* SnGe3C (Cm): PBEsol E_form 0.5 eV atom⁻¹
* TiCuGa (P-62m): OFR2 (remark: doubtful: it includes the strain energy of another functional's geometry) E_form -0.3 eV atom⁻¹
* CsTlI4 (P2_1/c): HSE06 E_form -0.9 eV atom⁻¹
* NbSn2Se3S3 (Cm): PET-OMAD-S (machine-learned potential) (remark: doubtful: it includes the strain energy of another functional's geometry) E_form -0.5 eV atom⁻¹
* Ti2CrCN2 (I4mm): LDA (remark: not the ground state; doubtful: it includes the strain energy of another functional's geometry) E_form -1.4 eV atom⁻¹
* Ag3AuCu2Ga4 (Amm2): PET-OMat-S (machine-learned potential) E_form 0.0 eV atom⁻¹
* K2MgH4 (I4/mmm): PBEsol+D3(BJ) (remark: doubtful: it includes the strain energy of another functional's geometry) E_form -0.3 eV atom⁻¹
* Ba2AuP (R3m): BEEF-vdW (remark: doubtful: it includes the strain energy of another functional's geometry) E_form -1.0 eV atom⁻¹
* Sc3Cu (Immm): PET-OMAD-S (machine-learned potential) E_form -0.1 eV atom⁻¹
* MoWRe2S4Te4 (Cm): r²SCAN+D3(BJ) E_form -0.4 eV atom⁻¹
* La2YGa3N6 (C2): vdW-DF (remark: doubtful: it includes the strain energy of another functional's geometry) E_form -1.1 eV atom⁻¹
* Ta2Ir5RuSi4 (I4/mmm): r2SCAN E_form -0.6 eV atom⁻¹